DFT results

compound; system; theory; remark; result
amorphous 5:1:3 indium-gallium-zinc oxide; "O atom (of a hydroxyl; neighbours In at 2.19 Å (which has 6 O), In at 2.21 Å (6 O), In at 2.44 Å (6 O); H at 0.966 Å; 0.97 Å from the defect) at interstitial H (charge +1; as a hydroxyl; nearest metals Zn at 2.3 Å, In at 2.6 Å, In at 2.7 Å, In at 2.7 Å and Zn at 3.0 Å)"; HSE06 on r2SCAN geometries; "such values missed their lab check; a learned potential made the glass"; "¹⁷O QCC (C_Q) -7.05 MHz; EFG asymmetry parameter η 0.58"
amorphous InGaZnO4; "O atom (bonded to 2 In and 1 Ga; to 2 In, 1 Ga and 1 Zn without the defect; 2.59 Å from the defect) at an O vacancy (charge 0; the missing O was bonded to 2 In, 1 Ga and 1 Zn; nearest metals In at 2.1 Å, Zn at 2.2 Å, In at 2.3 Å, Ga at 2.4 Å and Zn at 3.3 Å)"; LAK on r2SCAN geometries; "such values missed their lab check; a learned potential made the glass; the sign means little, as η is near 1"; ¹⁷O QCC (C_Q) 2.91 MHz
amorphous indium gallium oxide with an atomic In:Ga ratio of 1:1; "O atom (bonded to 3 Ga; 2.65 Å from the defect) at an O vacancy holding one H (charge +1; as H on metal; the missing O was bonded to 2 In and 2 Ga; nearest metals In at 2.2 Å, Ga at 2.4 Å, Ga at 2.4 Å, In at 2.8 Å and Ga at 3.4 Å)"; LAK on r2SCAN geometries; "such values missed their lab check; a learned potential made the glass"; ¹⁷O QCC (C_Q) 3.86 MHz
amorphous 2:1:2 indium-gallium-zinc oxide; O atom (bonded to 1 In, 1 Ga and 1 Zn at 1.83 to 2.08 Å), quenched structure 1, no defects; r²SCAN; "such values missed their lab check; a learned potential made the glass"; "¹⁷O QCC (C_Q) 5.40 MHz; EFG asymmetry parameter η 0.61"
amorphous 4:2:3 indium-gallium-zinc oxide; "O atom (bonded to 1 In, 1 Ga and 1 Zn; 3.34 Å from the defect) at an O vacancy (charge 0; the missing O was bonded to 1 In, 1 Ga and 2 Zn; nearest metals Ga at 1.7 Å, Zn at 1.9 Å, Zn at 2.0 Å, In at 2.9 Å and Ga at 3.2 Å)"; HSE06 on r2SCAN geometries; "such values missed their lab check; a learned potential made the glass"; ¹⁷O QCC (C_Q) 5.74 MHz
amorphous indium gallium oxide with an atomic In:Ga ratio of 3:1; "O atom (bonded to 2 In and 2 Ga; 3.00 Å from the defect) at an O vacancy (charge +2; the missing O was bonded to 2 In and 1 Ga; nearest metals In at 2.1 Å, Ga at 2.4 Å, In at 2.8 Å, In at 3.1 Å and In at 3.5 Å)"; HSE06 on r2SCAN geometries; "such values missed their lab check; a learned potential made the glass; includes a lasting rearrangement of the glass"; ¹⁷O QCC (C_Q) 2.68 MHz
amorphous 1:3:2 indium-gallium-zinc oxide; "O atom (bonded to 1 In, 2 Ga and 1 Zn; 2.70 Å from the defect) at an O vacancy holding one H (charge -1; as H on metal; the missing O was bonded to 1 In and 3 Ga; nearest metals Ga at 1.8 Å, Ga at 2.2 Å, In at 2.2 Å, Ga at 2.4 Å and Ga at 3.0 Å)"; HSE06 on r2SCAN geometries; "such values missed their lab check; a learned potential made the glass; metals trap two of the electrons, and in HSE06 such forms are almost never as stable as charge +1; includes a lasting rearrangement of the glass"; ¹⁷O QCC (C_Q) 2.05 MHz
amorphous indium zinc oxide with an atomic In:Zn ratio of 1:3; O atom (bonded to 2 In and 2 Zn at 1.92 to 2.43 Å), quenched structure 3, no defects; r²SCAN; "such values missed their lab check; a learned potential made the glass"; "¹⁷O QCC (C_Q) -2.46 MHz; EFG asymmetry parameter η 0.42"
amorphous In-Ga-Zn oxide (In:Ga:Zn = 2:1:1); "O atom (bonded to 2 In, 1 Ga and 1 Zn; 3.79 Å from the defect) at an O vacancy holding two H (charge +2; as one H on metal and a hydroxyl; the missing O was bonded to 4 In; nearest metals In at 2.0 Å, In at 2.3 Å, In at 2.4 Å, In at 2.7 Å and In at 3.6 Å)"; r²SCAN; "such values missed their lab check; a learned potential made the glass"; "¹⁷O QCC (C_Q) 2.77 MHz; EFG asymmetry parameter η 0.69"
amorphous indium zinc oxide with an atomic In:Zn ratio of 1:5; "O atom (bonded to 4 Zn; 2.97 Å from the defect) at an O vacancy (charge +2; the missing O was bonded to 3 In and 2 Zn; nearest metals In at 2.5 Å, In at 2.5 Å, Zn at 2.5 Å, In at 2.6 Å and Zn at 2.7 Å)"; HSE06 on r2SCAN geometries; "such values missed their lab check; a learned potential made the glass"; ¹⁷O QCC (C_Q) 4.46 MHz
amorphous In-Zn oxide (In:Zn = 1:1); "O atom (bonded to 3 In and 1 Zn; 2.80 Å from the defect) at interstitial H (charge -1; as H on metal; nearest metals In at 1.7 Å, In at 1.9 Å, In at 2.7 Å, In at 2.8 Å and In at 3.4 Å)"; LAK on r2SCAN geometries; "such values missed their lab check; a learned potential made the glass; usually not the lowest form at this charge"; ¹⁷O QCC (C_Q) 2.41 MHz
amorphous 1:4:1 indium-gallium-zinc oxide; O atom (bonded to 1 In and 2 Ga at 1.81 to 2.15 Å), quenched structure 1, no defects; r²SCAN; "such values missed their lab check; a learned potential made the glass"; "¹⁷O QCC (C_Q) 5.10 MHz; EFG asymmetry parameter η 0.42"